DFT results

According to r2SCAN, orthorhombic InTeS [Cmcm] (at 4.5 GPa) has a mean atomic volume of 24.6 Å3/atom.